First-principles data

When hexagonal Pd2CuIn [No. 187] (at 4 gigapascals) is calculated with r2SCAN, the electronic density of states near the Fermi level (within about 0.2 eV) is 0.472 states/eV per atom.

When tetragonal La2Rh2In [No. 127] (in the La2Rh2Cd lattice) is calculated with RPBE, the electronic density of states near the Fermi level (within about 0.2 eV) is 0.612 states/eV per atom.